DFT results

tetragonal silver copper iodide AgCu2I4 (space group I-4, no. 82), Te_I, substituted fraction x = 1/20 | r²SCAN+SOC | electronic density of states near the Fermi level (within about 0.4 eV): 0.678 states/eV per atom